Computed values

Formula  Space group  System  Method  Remark  Result  experimental value
RuRh8  I4/mmm  -2% biaxial strain in the (001) plane  r2SCAN meta-GGA  -  density of states within about 0.2 eV of the Fermi level 1.059 states/eV per atom; energy relative to the unstrained cell 18.33 meV/atom; mean in-plane stress, positive in tension -10.70 GPa  -
CoAl6Ge2  P-6  -  MACE-MPA-0 (machine-learned potential)  -  lowest optical phonon at the zone centre (negative if imaginary) -75.92 cm⁻¹  -
zircon-type LuVO4  I41/amd  +1.5% biaxial strain in the (001) plane  HSE06 hybrid DFT  -  computed band gap 4.58 eV  unstrained LuVO4 (I41/amd): band gap 3.8 eV (single crystal)
Y2Al3BN6  R3  -  HSE06 hybrid DFT  -  computed smallest direct gap 3.840 eV  -
C14H10Sb4  P-1  -  rVV10  -  energy of formation 0.12 eV per atom  -
RbFeCl3  Pm-3m  -1.5% uniaxial strain along [001]  PET-OMat-S (machine-learned potential)  -  energy relative to the unstrained cell 0.551 meV/atom; uniaxial stress, positive in tension -0.486 GPa  -
Cs2NaGaBr6  Fm-3m  -  DFT (PBEsol)  -  mean electron mass 0.31 electron masses  -
actinium sesquioxide  P-3m1  -2% biaxial strain in the (0001) plane  DFT-LDA  -  computed smallest direct gap 3.751 eV  -
Ca3SrTa2O9  P-3m1  -  HSE06 hybrid DFT  -  density 5.265 g/cm³; mean distance to the nearest neighbour 2.088 Å; lattice constant a 5.663 Å; lattice constant c 8.105 Å; mean distance from the Ca site to its first shell of neighbours 2.752 Å  -
Ta2FeCu  P4/mmm  on the lattice of Hf2FeCu  PBEsol+DMFT  -  largest lasting moment of a d shell in the paramagnet 1.125 μB; largest instantaneous moment of a d shell 1.974 μB; mass enhancement of the quasiparticles 2.470  -
Cr3Al2C2  Cmmm  -  PET-OMat-S (machine-learned potential)  not the ground state  energy of formation 0.19 eV per atom  -
Fe5Sn4Si  P4/mmm  -  PET-OMat-S (machine-learned potential)  without LO-TO splitting  top optical phonon 300 cm⁻¹  -